Computed values

Crystal	Symmetry	Method	Energy of formation [eV per atom]
Hg3MoO4	P2/c	r2SCAN+rVV10	-1.14